LiAgCrO4 (I-4) was studied in PBEsol+DMFT, where its largest lasting moment of a d shell in the paramagnet equals 0.000 μB and its largest instantaneous moment of a d shell equals 1.702 μB. Within PBEsol+DMFT, L12 Fe3Ga (uniaxial ε_[110] = +2%, ε⊥ = 0) is found to have a largest lasting moment of a d shell in the paramagnet of 1.880 μB and a largest instantaneous moment of a d shell of 2.376 μB. TiMn2Ga intermetallic (Fm-3m, #225) (fixed TiRu2Ga cell) was studied in PBEsol+DMFT, where its largest lasting moment of a d shell in the paramagnet equals 1.917 μB, its largest instantaneous moment of a d shell equals 2.670 μB and its mass enhancement of the quasiparticles equals 3.784. Within PBEsol+DMFT, Co3FeNi2 intermetallic (P3m1, #156) is found to have a largest lasting moment of a d shell in the paramagnet of 1.308 μB, a largest instantaneous moment of a d shell of 2.192 μB and a mass enhancement of the quasiparticles of 2.190. Ba2CuFeO3S (P4/nmm, #129) was studied in PBEsol+DMFT, where its largest lasting moment of a d shell in the paramagnet equals 4.653 μB and its largest instantaneous moment of a d shell equals 4.685 μB. Within PBEsol+DMFT, BaFeN3 (Pmc21) is found to have a largest lasting moment of a d shell in the paramagnet of 0.406 μB, a largest instantaneous moment of a d shell of 1.783 μB and a mass enhancement of the quasiparticles of 1.556. Within PBEsol+DMFT, CoAgAu5 intermetallic (R3m, #160) is found to have a largest lasting moment of a d shell in the paramagnet of 1.838 μB and a largest instantaneous moment of a d shell of 1.951 μB. VSn2TaTe7Se (Pm, #6) (pressurized to 4 GPa) was studied in PBEsol+DMFT, where its largest lasting moment of a d shell in the paramagnet equals 0.992 μB, its largest instantaneous moment of a d shell equals 2.133 μB and its mass enhancement of the quasiparticles equals 1.388. CdMn2SSe2 (Imm2) was studied in PBEsol+DMFT (remark: not the ground state), where its largest lasting moment of a d shell in the paramagnet equals 4.807 μB and its largest instantaneous moment of a d shell equals 4.827 μB. Within PBEsol+DMFT, Mg3NbAu4 intermetallic (P4/mmm, #123) ((001) plane strained biaxially by +2%, remaining dimensions unchanged) is found to have a largest lasting moment of a d shell in the paramagnet of 0.249 μB, a largest instantaneous moment of a d shell of 1.823 μB and a mass enhancement of the quasiparticles of 1.105. nickel chromium tin oxide (NiCr2SnO6) (R3, #146) ((11-20) plane strained biaxially by +0.75%) was studied in PBEsol+DMFT, where its largest lasting moment of a d shell in the paramagnet equals 2.936 μB and its largest instantaneous moment of a d shell equals 3.069 μB. rutile RuO2 was studied in PBEsol+DMFT, where its largest lasting moment of a d shell in the paramagnet equals 0.689 μB, its largest instantaneous moment of a d shell equals 1.673 μB and its mass enhancement of the quasiparticles equals 1.722.